Computed values

crystal & space group & method & electron density of states mass [m_e] & effective density of conduction states at 300 K [per cm³] & distance to the next conduction band [eV] & hole mass [m_e] & hole density of states mass [m_e] & effective density of valence states at 300 K [per cm³] \\
\hline
Bi$_{2}$ZnF$_{8}$ & C2/m & r2SCAN meta-GGA & 2.5 & 9.7e+19 & 0.27 & 1.7 & 3.0 & 1.3e+20 \\